Calculated properties

We ran r2SCAN on Sb at the Σ3 (112)[1-10] symmetric tilt grain boundary in bcc Mo (most stable site, one solute atom per 0.73 nm²) and found that its nearest Mo neighbor distance of the Sb solute is 2.79 angstrom, its Q_Bader(Sb solute) is -0.51 e and its Voronoi volume V_V of solute Sb is 17.0 Å^3.